Simulation summary

Q: What does r²SCAN give for the CsCl-type RuAl Σ3 (112)[1-10] symmetric tilt boundary with Ti replacing Ru (1.15 solutes per nm² of boundary) (remark: not checked against measurements)?
A: The lowest segregation energy relative to the same kind of site in bulk RuAl (negative if bound) is -0.82 eV.